crystal; space group; functional; B0 [GPa]
Ti3Ni20B6; Fm-3m; DFT-r2SCAN; 247